First-principles data

We ran r2SCAN with HSE06 band edges on a S antisite on the Sb site (S_Sb) in RhSbS3 [Pnma, no. 62] and found that its transition level (+/-) above Ev is 0.26 eV and its transition level (+/-) below Ec is 0.99 eV.
When Al on Y's site next to Ca on Y's site in cubic Y2O3 [Ia-3] is calculated with hybrid DFT (HSE06) (remark: the host may rearrange around Al_Y–Ca_Y(+1); the host may rearrange around Ca_Y(+1)), the binding energy for Fermi level at the host's own trapped hole's level (positive = bound) is 0.11 eV.
When a (001)-oriented surface of SmCu2Ge2 [I4/mmm, no. 139] (top layer Ge, then 2 Cu) is calculated with DFT (r2SCAN), the electron work function is 4.77 eV.
When an As atom occupying a Ge lattice site (As_Ge) in barium hexafluorogermanate (BaGeF6) [R-3m, no. 166] (under the most favorable growth conditions for the defect) is calculated with r2SCAN with HSE06 band edges, the defect formation energy ΔHD,q (q = +1, EF = EV) is -4.37 eV, the defect formation energy ΔHD,q (q = 0, EF = EV) is 1.06 eV and the defect formation energy ΔHD,q (q = -1, EF = EV) is 6.13 eV.
When a Mg antisite on the In site (Mg_In) in CuMgInTe3 [Cm, no. 8] (under the most favorable growth conditions for the defect) is calculated with r2SCAN+rVV10 with HSE06 band edges, the defect formation energy ΔHD,q (q = +1, EF = EV) is 1.50 eV, the defect formation energy ΔHD,q (q = 0, EF = EV) is 0.54 eV and the defect formation energy ΔHD,q (q = -1, EF = EV) is 0.77 eV.
We ran r2SCAN+rVV10 with HSE06 band edges on the Cu interstitial (Cu_i) in TeSe2 [R-3m, no. 166] and found that its donor level (+/0) above Ev is 0.41 eV and its donor level (+/0) below Ec is 0.00 eV.
We ran DFT (r2SCAN) on a (111)-oriented surface of Hf3NbO [Pm-3m, no. 221] (top layer half a plane of O, then Hf3Nb) and found that its mean of the two principal surface stresses (tension positive) is 2.0 N/m.
We ran DFT (r2SCAN) on a (10-3)-oriented surface of Ca13Rh2 [P-1, no. 2] (top layer Ca13Rh2, then Ca13Rh2) and found that its surface energy γ is 0.53 J/m2.
When the vacancy-Be pair (V_B–Be_B) in h-boron nitride [P6_3/mmc, no. 194] is calculated with hybrid DFT (HSE06) (remark: Be_B–v_B(-3) may not be converged; Be_B–v_B can rearrange into a lower defect), the total magnetic moment in charge state -3 is 1 μB.
When a (10-1)-oriented surface of double perovskite Sr2MnMoO6 [P2_1/c, no. 14] (top layer O, then O and O, from the bulk band edges) is calculated with hybrid DFT (HSE06), the ionisation energy is 5.82 eV.
When S vacancy in TlAlGeS3 [P21/m] (site 2e at 0.64 0.25 0.4) is calculated with r2SCAN with HSE06 band edges (remark: further charges may be stable), the PL band width W(300 K) for electron capture by the +1 state is 0.30 eV.
When the (111) surface of TiW [Fd-3m] (ending in Ti over W) is calculated with DFT (r2SCAN), the surface energy γ is 2.48 J/m2.
We ran r2SCAN with HSE06 band edges on a Ca antisite on the Sn site (Ca_Sn) in calcium orthostannate (Ca2SnO4) [Pbam, no. 55] and found that its number of singly occupied orbitals in the +1 charge state is 1, its number of singly occupied orbitals in the 0 charge state is 0.00, its number of singly occupied orbitals in the -1 charge state is 1 and its number of singly occupied orbitals in the -2 charge state is 0.00.
When a (101)-oriented surface of SrMgGe [Pnma, no. 62] (top layer SrGe, then Sr, from the bulk band edges) is calculated with DFT (r2SCAN), the ionisation energy is 2.54 eV.
When a Cl atom occupying an O lattice site (Cl_O) in C18H15CrNO3 [P-1, no. 2] (site multiplicity 2, Wyckoff letter i, coordinates 0.41, 0.1, 0.03) is calculated with hybrid DFT (HSE06), the donor level (+/0) above Ev is 1.63 eV, the donor level (+/0) below Ec is 2.35 eV, the acceptor level (0/-) above Ev is 3.63 eV and the acceptor level (0/-) below Ec is 0.35 eV.
When a H monovacancy (V_H) in C4H5N9Zn [P2_1/c, no. 14] (atomic position 4e: 0.15, 0.63, 0.75) is calculated with r2SCAN+rVV10 with HSE06 band edges, the zero-phonon transition energy for electron capture by the q = +1 defect is 3.59 eV, the Franck–Condon shift for electron capture at charge +1 is 0.98 eV, the average phonon energy ⟨ħω⟩ for electron trapping at a defect of charge +1 is 136 meV, the configuration-coordinate crossing-point barrier for electron capture by the +1 charge state is 1.72 eV, the Eem (radiative e⁻ capture, initial charge +1) is 2.60 eV and the PL band width W(300 K) for electron capture by the +1 state is 0.87 eV.